Calculated properties

[r2SCAN] a-In–Ga–Zn–O with cation ratio In:Ga:Zn = 2:1:1, In atom (with a share of the trapped electrons; neighbours O at 2.12, 2.12, 2.22 and 2.51 Å; nearest metal In at 2.89 Å; 4.39 Å from the defect) at interstitial H (charge -1; as a hydroxyl; nearest metals Zn at 2.6 Å, In at 2.7 Å, In at 3.0 Å, In at 3.1 Å and In at 3.1 Å) (remark: not checked against measurements; a learned potential made the glass; metals trap two of the electrons, and in HSE06 such forms are almost never as stable as charge +1; includes a lasting rearrangement of the glass; without the cell's charged background, about 0.2 eV higher per unit of positive charge; with the core hole its sign may differ): initial-state In 1s binding energy relative to the average for indium in the defect-free film = 0.12 eV, In 1s BE shift (initial state only, same atom, defective minus pristine) = -0.12 eV
[DD-PBE0 on HSE06 geometries] 4H-silicon carbide [P63mc, No. 186], substitutional beryllium on the silicon site neighboring substitutional beryllium on the silicon site (Be_Si–Be_Si), 4H polytype, charge -1, spin 1/2, on the hexagonal site of Si and the hexagonal site of Si, about C1 symmetry, nucleus: C with 4 Si at 1.88 to 1.93 Å, 2.96 Å from the atom with the most spin: ¹³C Fermi contact term a = 11.1 MHz, b(¹³C) (where A∥ = a + 2b) = 7.15 MHz, spin density integrated over the atom's Voronoi cell = 0.065 electrons
[PBEsol on r2SCAN+rVV10 geometries] a free-standing (011) film of 5 cation layers cut from polar orthorhombic (Pmn21) HfO2, indexed on a 3.4 × 5.1 × 3.8 Å cell, with 2 × (O replaced by 2 F) on each face per 43 Å² cell, faces named by its polarization as cut (remark: not checked against measurements; the film left that phase as it relaxed, and what it became depends on the search): surface excess energy per unit area, averaged over the top and bottom surfaces and referenced to the crystal and free HF and H2O at 0 K = -0.366 J/m^2, formation energy relative to bulk monoclinic P21/c and gas-phase HF and H2O at 0 K = 16.0 meV per cation, E_vac at the face with positive polarisation charge referenced to E_vac at the face with negative polarisation charge = 0.00 eV
[r2SCAN on HSE06 geometries] monoclinic ZrO2 [P21/c], Y on Zr's site next to Y on Zr's site, charge -1, spin 1/2, about C1 symmetry, nucleus: Zr with 7 O at 2.06 to 2.24 Å, 2.12 Å from the atom with the most spin (remark: this charge is never the stable one; the isotropic part is numerically unsure by about 3 MHz; the isotropic part lacks core polarization; in a test radical the isotropic part was over 25% off the all-electron value): ⁹¹Zr isotropic hyperfine coupling constant = 11.2 MHz
[rev-vdW-DF2] CH3NCHC(CH2)OH adsorbed on Ni/Si-terminated NiSi(010) (axes b < a < c): change in zero-point energy upon adsorption = 0.02 eV, net charge of the adsorbed species by Bader analysis = -1.37 e, work function shift on adsorption at 1 adsorbate per 1.16 nm² = -0.93 eV, highest harmonic wavenumber of the adsorbate = 3059 cm⁻¹
[RPBE//rev-vdW-DF2] RuCl2(CO)3 adsorbed on Ru(0001) precovered with 15.7 Zn per nm², 1.02 nm² cell (remark: the same calculation in rev-vdW-DF2 missed its lab check on clean surfaces; it may split as it lands): adsorption energy, with more negative values meaning stronger binding = -0.73 eV
[HSE06] N-decorated V_O near the interface between Al2SiO5 and GaN(0001), Ga-face (0001) GaN/a-Al2SiO5 interface 1, 0.8 Å into the Al2SiO5 (remark: one site in one model): net spin polarization N↑ − N↓ in charge state +1 = 0.00 μ_B, N–O bond length, the shortest bond of the N atom, in charge state +1 = 1.575 angstrom, intrinsic atomic orbital (IAO) partial charge of N in charge state +1 = -0.63 e
[r2SCAN ΔSCF on r2SCAN+rVV10 geometries] α-cristobalite SiO2(101) with 4.9 single silanols per nm², C atom (in C7H19HfN2O; bonded to 3 H and N; 3.1 Å above the adsorbate-free surface's top heavy atom) of the adsorbed product of the step O-Hf(NEtMe)3* + MeOH → O-Hf(NEtMe)2(OMe)* + HNEtMe (earlier: Hf(NEtMe)4 binds at O-H and loses NEtMe as HNEtMe), coverage 0.61 per nm² (remark: not checked against measurements; the product may have lower forms): C 1s core-level shift (CLS) vs. C bonded to 3 H and N in gas-phase TEMAH, averaged over 4 such atoms = 0.31 eV, initial-state part of the C 1s shift relative to C bonded to 3 H and N in gaseous Hf(NEtMe)4, a mean over 4 such atoms = 0.67 eV, final-state part of the C 1s binding-energy shift vs. the mean of 4 C atoms bonded to 3 H and N in gas-phase Hf(NEtMe)4 = -0.36 eV
[PBEsol on HSE06 geometries] rutile titanium dioxide, substitutional rhodium on the titanium site (Rh_Ti), charge +2, spin 3/2, about C2 symmetry, nucleus: O with 3 Ti at 1.95 to 1.98 Å, 3.53 Å from the atom with the most spin, mean of 4 alike (remark: the ground state is unsure): a_iso(¹⁷O) = -1.03 MHz, anisotropic part b of the ¹⁷O hyperfine interaction (A∥ = a_iso + 2b) = -0.67 MHz, CQ(¹⁷O) = 1.15 MHz, spin density integrated over the atom's Voronoi cell = 0.022 electrons
[LAK on r2SCAN geometries] 1.4×10²¹ cm⁻³ Se-doped GaAlAs2 (P-4m2 host, As-site dopant fraction 6.25%), chemically ordered alloy, periodic neutral impurities, r2SCAN lattice of the undoped host, spin-orbit coupling neglected (remark: the same calculation in HSE06 missed its lab check): optical effective mass along the c axis (undoped host, rigid bands, same electron concentration) = 0.424 m_0, m*_opt ⊥ c (undoped host, rigid bands, same n) = 0.369 m_0
[PBE0-D4//rev-vdW-DF2] solid La(C5H4SiMe3)3 (C5H4SiMe3 has SMILES C[Si](C)(C)c1cc[cH-]c1), molecular crystal, space group Pbca, Z = 8 (remark: the same calculation in rev-vdW-DF2 missed its lab check on differences between like compounds): vibrationless sublimation energy Δ_subE at 0 K = 132.1 kJ/mol, enthalpy of sublimation at 298 K, estimated as the static sublimation energy minus 2RT = 127.1 kJ/mol, D4 dispersion correction to the static sublimation energy = 151.1 kJ/mol
[r2SCAN+rVV10] m-Hf0.5Zr0.5O2 (-111) slab in vacuum (P21/c, 6 cation layers), Hf and Zr in alternate planes, bare, 2 In on Hf sites and 1 O vacancy per 44 Å² cell, dopants in the outermost cation layer (remark: not checked against measurements; the k-mesh can miss a band edge): ionization energy (IE) on the side nearer the dopant atoms = 6.25 eV, E_vac − E_VBM at the far surface = 6.83 eV, electron affinity (E_vac − EC), near-dopant face = 3.27 eV, electron affinity χ on the far side of the film = 3.86 eV, calculated electronic band gap (counting any surface states) = 2.98 eV